PBE gives N substituting for S in rock-salt BaS [Fm-3m] (25% N) a net spin moment of the cell of 1 μB.